The 96 O atoms in amorphous InGaZnO4 of low density (4.75 g/cm³) (defect-free, quenched sample 5) was studied in r²SCAN (remark: not checked against measurements; a learned potential made the glass), where its initial-state O 1s core-electron binding energy (CEBE) relative to the mean of all O atoms, averaged across the 3 with bonds to 1 In and 2 Zn equals -0.50 eV and its initial-state O 1s core-electron binding energy (CEBE) relative to the mean of all O atoms, averaged across the 3 with bonds to 1 In and 3 Zn equals 0.25 eV.